First-principles data

We ran DFT (r2SCAN) on La₂Zn₂Al [Cmmm] and found that its formation enthalpy is -0.4 eV atom⁻¹.